DFT results

r²SCAN+D3(BJ) run on ZnGeCl₆ (space group C2) (remark: doubtful) finished: me* = 1.99 m0
DFT-LDA run on CdZn₂S₃ (cadmium zinc sulfide) (space group I4̄m2), (100) surface, 7.9 Å film finished: specific surface energy = 0.67 J m⁻²
DFT (PBEsol) run on RbMo₃Te₃ (rubidium molybdenum telluride) (space group P6₃/m), Cs substitutional on Rb (CsRb), 1 in 4 finished: substitution energy = -0.12 eV
DFT (r2SCAN) run on V5S4 (space group I4/m), Te substituting for S, 1 in 12 finished: substitution energy = 2.29 eV
DFT (PBE) run on spinel Co₂SiO₄, neutral vacant Co site (VCo), 28-atom cell finished: mean outward displacement of first-shell atoms from the defect site = 0.067 angstrom, maximum displacement of a host atom from its unrelaxed position = 0.121 angstrom
revPBE run on AlP (aluminum phosphide) (space group Pa3̄), neutral vacant P site (VP), 32-atom cell finished: total spin magnetic moment of the cell = 1 Bohr magnetons, highest spin moment of any atom = 0.051 Bohr magnetons
PET-OMat-S+D3(BJ) (machine-learned potential) run on WSSe (space group P-3m1), sheet, 4 layers finished: cleaving energy = 0.60 J m⁻²
WC run on CaSb₂ (calcium antimonide) (space group P2₁/m) (remark: doubtful) finished: electronic DOS in a window of about ±0.2 eV centered on the Fermi energy = 0.342 states/eV per atom
DFT (PBEsol) run on K-Ga compound KGa₃ (space group Fm3̄m) (remark: doubtful) finished: electronic DOS in a window of about ±0.4 eV centered on the Fermi energy = 0.287 states/eV per atom
HSE06@PBE run on Ge3SiO8 (space group C2/m) finished: calculated electronic band gap = 4.16 eV
SevenNet-0 (machine-learned potential) run on Nb₄AlTe₈ (niobium aluminum telluride) (space group F4̄3m) finished: ΔEf = -0.47 eV per atom
EAM (force field) run on Co-Pd-Ni compound CoPdNi (space group P3m1) finished: cell volume per atom = 12.6 A^3/atom
DFT (PBE) run on Sc-Pt compound Sc₂Pt (space group Pnma), (001) surface, 8.3 Å film finished: specific surface energy = 1.25 J m⁻²
DFT (PBEsol) run on GaAlIn₄P₄As₂ (space group P2), neutral As-on-P antisite defect (AsP), 24-atom cell finished: calculated largest energy gap near the Fermi level = 0.598 eV, calculated electronic gap between occupied and empty levels = 0.598 eV
DFT (r2SCAN) run on BaSnS₂ (barium tin sulfide) (space group P2₁/c), (010) surface, 12.1 Å film finished: calculated electronic band gap = 2.31 eV [expt.: bulk BaSnS2 (monoclinic, P21/c): band gap = 2.4 eV]
PBE+D3 run on P-AuBr, 2D form, 3 layers finished: me* = 0.81 m0